Compound & Case & Functional & Remark & Result \\
\hline
reaction H2* → 2 H* on Ru(0001) precovered with 1.9 dmbd per nm² & 1.59 nm² cell, dmbd: 2,3-dimethylbutadiene & rev-vdW-DF2 & this method missed its lab check on clean surfaces' barriers & activation energy of the reverse reaction from the separately adsorbed products 0.78 eV; transition-state level on the energy profile, with the gas-phase reactant as zero -0.47 eV \\
*MoOF → *MoF + *O on Mo(110) predosed with carbon to 8.9 atoms nm⁻² & 1.12 nm² cell & rev-vdW-DF2 & this method missed its lab check on clean surfaces' barriers; the surface itself rearranges; the layer rearranges into a higher form than its reference, and a lower one may exist; the layer has a lower arrangement that the search missed; may include a further rebuilding of the surface & activation energy of the reverse reaction from the separately adsorbed products 1.11 eV \\
RhF(ads) → Rh(ads) + F(ads) on B-covered Rh(111) (23.8 B atoms/nm²) & 1.01 nm² cell & optB88-vdW//rev-vdW-DF2 & the same calculation in rev-vdW-DF2 missed its lab check on clean surfaces' barriers; the surface itself rearranges; the layer rearranges into a lower form than its reference; an adsorbed state may be short-lived; the layer has a lower arrangement that the search missed; the saddle has no imaginary mode on a rigid slab; counts from the reactant's rearranged layer & activation energy of the reverse reaction from the separately adsorbed products 1.63 eV \\
elementary step HCl* → Cl* + H* over the silicon-terminated (112) facet of tetragonal MoSi$_2$ with fluorine preadsorbed at 9.7 atoms nm⁻² & 1.24 nm² cell & optB88-vdW//rev-vdW-DF2 & the same calculation in rev-vdW-DF2 missed its lab check on clean surfaces' barriers; the surface itself rearranges; the layer rearranges into a higher form than its reference, and a lower one may exist; may include a further rebuilding of the surface & activation energy of the reverse reaction from the separately adsorbed products 1.29 eV \\